DFT results

AlInP$_2$ in P$\bar{4}$m2, no. 115, Ce replacing In
functional: r2SCAN meta-GGA
Bader charge of the Ce atom (defect charge +1): 1.73 e
Bader charge of the Ce atom (defect charge 0): 1.66 e